First-principles data

* garnet-type Al2Co3Si3O12: r2SCAN+U shear modulus 95 GPa, Young's modulus 244 GPa
* MnFe6Ga3 (P21/m): r2SCAN meta-GGA shear modulus 54 GPa, Young's modulus 142 GPa
* Bi2Sn2La5 (Cmce, no. 64): GGA-PBEsol shear modulus 18 GPa, Young's modulus 50 GPa
* Ce3CoC4 (P-1): r2SCAN meta-GGA shear modulus 40 GPa, Young's modulus 104 GPa
* VSc3O (P4/mmm, no. 123): r2SCAN meta-GGA shear modulus 58 GPa, Young's modulus 145 GPa
* In2Mg2S5 (P-3m1, no. 164): r2SCAN+rVV10 shear modulus 20 GPa, Young's modulus 52 GPa
* MoRu3 (P-6m2): r2SCAN meta-GGA shear modulus 151 GPa, Young's modulus 391 GPa
* SrSbF5 (Pbcm, no. 57): r2SCAN+rVV10 shear modulus 22 GPa, Young's modulus 58 GPa